LAK on r2SCAN geometries run on a-InGaO (In:Ga = 1:1), O atom (bonded to 3 In and 1 Ga; 2.61 Å from the defect) at an O vacancy (charge +2; the missing O was bonded to 3 In and 1 Ga; nearest metals In at 2.1 Å, Ga at 2.2 Å, In at 2.3 Å, In at 2.6 Å and Ga at 3.4 Å) (remark: such values missed their lab check; a learned potential made the glass) finished: electric quadrupole coupling constant C_Q of the O-17 nucleus = 2.20 MHz
HSE06 on r2SCAN geometries run on a-GaZnO (Ga:Zn = 1:5), O atom (neighbours Zn at 1.92 Å (which has 4 O), Zn at 1.94 Å (4 O), Zn at 1.98 Å (4 O); 2.41 Å from the defect) at interstitial H (charge -1; as H on metal; nearest metals Zn at 1.7 Å, Zn at 1.7 Å, Zn at 2.2 Å, Zn at 2.8 Å and Zn at 3.4 Å) (remark: such values missed their lab check; a learned potential made the glass; usually not the lowest form at this charge) finished: electric quadrupole coupling constant C_Q of the O-17 nucleus = -3.14 MHz, electric field gradient asymmetry parameter = 0.39
LAK on r2SCAN geometries run on a-InGaZnO (In:Ga:Zn = 1:3:2), O atom (bonded to 1 In and 2 Ga; 3.19 Å from the defect) at an O vacancy (charge +2; the missing O was bonded to 1 In and 2 Ga; nearest metals In at 2.2 Å, Ga at 2.4 Å, Ga at 2.8 Å, Ga at 2.9 Å and Zn at 3.0 Å) (remark: such values missed their lab check; a learned potential made the glass) finished: electric quadrupole coupling constant C_Q of the O-17 nucleus = 3.58 MHz
LAK on r2SCAN geometries run on amorphous In-Ga oxide (In:Ga = 3:1), O atom (bonded to 2 In and 1 Ga; to 1 In and 2 Ga without the defect; 2.62 Å from the defect) at interstitial H (charge -1; as a hydroxyl; nearest metals In at 2.6 Å, In at 2.6 Å, In at 2.7 Å, In at 2.7 Å and In at 3.1 Å) (remark: such values missed their lab check; a learned potential made the glass; metals trap two of the electrons, and in HSE06 such forms are almost never as stable as charge +1; includes a lasting rearrangement of the glass) finished: electric quadrupole coupling constant C_Q of the O-17 nucleus = 4.56 MHz